Computed values

GeF₃ (R3̄, no. 148); r2SCAN; elastic tensor component C15 -10.7 GPa
Li2Mn5O10 (P-1); HSE06; theoretical band-gap energy 1.97 eV
Cu2Fe3Nb(PO4)6 (P1); r²SCAN+U; convex hull distance ΔE_hull 42 meV/atom; density ρ 3.62 g/cm^3
CrB-type ZrAl (Cmcm); r2SCAN; elastic tensor component C44 72.3 GPa; elastic tensor component C55 128 GPa; elastic tensor component C66 66.1 GPa